DFT results

When RbVF4·2H2O in C2/c is calculated with r2SCAN+U, the average spin moment m$_{s}$ per V site including the moments it induces is 2 Bohr magnetons. We ran DFT-r2SCAN on CaPt$_{2}$Ge$_{2}$ in C2/m, No. 12 and found that its ε$_{2}$ at 3 eV excluding the intraband (Drude) term is 11 and its ε$_{2}$ at 5 eV excluding the intraband (Drude) term is 6.6.